Computed values

amorphous In-Ga oxide (In:Ga = 2:1), Ga atom (bonded to 5 O; 3.79 Å from the defect) at an O vacancy (charge 0; the missing O was bonded to 1 In and 2 Ga; nearest metals In at 1.5 Å, Ga at 1.9 Å, In at 3.2 Å, Ga at 3.2 Å and Ga at 3.4 Å) by DFT-r2SCAN (remark: such values missed their lab check; a learned potential made the glass; includes a lasting rearrangement of the glass) → C_Q(⁷¹Ga) 14.2 MHz, η (EFG) 0.51
amorphous Ga-Zn mixed oxide with a molar Ga-to-Zn ratio of 2:1, Ga atom (neighbours O at 1.83, 1.85, 1.87 and 1.88 Å; nearest metal Ga at 2.87 Å; 3.97 Å from the defect) at interstitial H (charge +1; as a hydroxyl; nearest metals Ga at 2.3 Å, Ga at 2.4 Å, Ga at 2.6 Å, Zn at 2.6 Å and Zn at 3.0 Å) by DFT-r2SCAN (remark: such values missed their lab check; a learned potential made the glass) → C_Q(⁷¹Ga) -6.7 MHz, η (EFG) 0.36
amorphous In-Ga mixed oxide with a molar In-to-Ga ratio of 1:2, Ga atom (bonded to 4 O; to 5 O without the defect; 3.70 Å from the defect) at interstitial H (charge +1; as a hydroxyl; nearest metals Ga at 2.4 Å, In at 2.6 Å, In at 2.7 Å, In at 2.9 Å and Ga at 3.1 Å) by LAK on r2SCAN geometries (remark: such values missed their lab check; a learned potential made the glass) → C_Q(⁷¹Ga) -12.9 MHz
amorphous In-Ga mixed oxide with a molar In-to-Ga ratio of 1:5, Ga atom (bonded to 4 O; 2.40 Å from the defect) at interstitial H (charge +1; as a hydroxyl; nearest metals Ga at 2.4 Å, In at 2.6 Å, Ga at 2.7 Å, Ga at 2.9 Å and Ga at 3.0 Å) by LAK on r2SCAN geometries (remark: such values missed their lab check; a learned potential made the glass) → C_Q(⁷¹Ga) 15.5 MHz